At the PBE+D4 level, a (112̄0) slab of CuPt-ordered InGaSb₂ (8.9 Å thick layer) shows an electron affinity of 3.83 eV. At the vdW-DF-cx level, a (100) film of BaSi (about 7 Å thick) shows a density of states within about 0.2 eV of the Fermi level of 0.756 states/eV per atom. According to DFT-PBEsol, ScNbSi₂ (space group Pmn2₁) has a lattice constant a of 3.659 Å, a lattice constant b of 6.876 Å, a lattice constant c of 5.128 Å, a density of 4.995 g/cm³, a mean distance to the nearest neighbour of 2.520 Å and a shortest distance between two atoms of 2.408 Å. According to WC, the Hf_Na defect in NaFeAs (space group P4/nmm) (1 out of 8) (remark: doubtful: it includes the strain energy of another functional's geometry) has a substitution energy of -0.14 eV. According to DFT-PBEsol, a (010) slab of CdMnZnTe₃ (space group Imm2) (4.4 Å thick layer) has an ionization energy of 4.70 eV. At the DFT (LDA) level, In₂SeS (space group R3m) (remark: doubtful: it includes the strain energy of another functional's geometry) shows a formation energy of -0.57 eV per atom. According to DFT-r2SCAN, a (110) slab of VPtNi (space group Pmmm) (6.4 Å thick layer) has a work function of 5.07 eV. At the DFT-PBEsol level, a (001) slab of scheelite ThGeO₄ (11.5 Å thick layer) shows an ionization energy of 6.79 eV.